| Formula | Space group | Case | Method | Defect formation energy [eV] |
|---|---|---|---|---|
| Zn4Pt2La3 | C2/m | neutral oxygen interstitial defect (O_i), 27-atom cell, from the pure elements | MACE-MPA-0 (machine-learned potential) | -4.03 |